## Si(OEt)4 adsorbed on amorphous SiO2 with 4.1 OH per nm², undissociated, 0.69 molecules/nm²
ωB97M-V//r2SCAN+rVV10 results
remark: the same calculation in r2SCAN+rVV10 missed its lab check; one small patch, and a learned potential made the glass; the surface is metastable, as it has a lower form
energy of adsorption, negative when adsorption is favorable: -1.55 eV

## RuCp2 adsorbed on Si0.5Ge0.5(100)-(2×1), with one H on each dimer atom, undissociated, 0.82 molecules/nm²
rev-vdW-DF2//r2SCAN+rVV10 results
remark: not checked against measurements; one random arrangement of the alloy
energy of adsorption, negative when adsorption is favorable: -0.50 eV